DFT results

β-N$_{4}$Si$_{3}$ (P6$_{3}$/m), point defect $\mathrm{O_{i}}$, charge +1, spin 1/2, about C1 symmetry, nucleus: N with 3 Si at 1.70 to 1.75 Å, 3.29 Å from the atom with the most spin
functional: hybrid DFT (HSE06)
smallest-magnitude principal value of the ¹⁴N hyperfine tensor: 3.16 MHz
¹⁴N HFC principal value A$_{ii}$ (second largest in magnitude): 3.18 MHz
principal ¹⁴N hyperfine coupling constant of largest magnitude: 6.57 MHz
core spin-polarisation contribution to the ¹⁴N Fermi contact term: -0.93 MHz